Calculated properties

r2SCAN predicts that GeMoSiZr (Pmmm) (at 12 GPa) has a longest center-to-vertex distance in the Mo coordination polyhedron of 2.996 Å and a volume change of -6.858 %.

rev-vdW-DF2 predicts that HfS$_4$Sn (C2/m) has a cell volume per atom of 22.7 A^3/atom.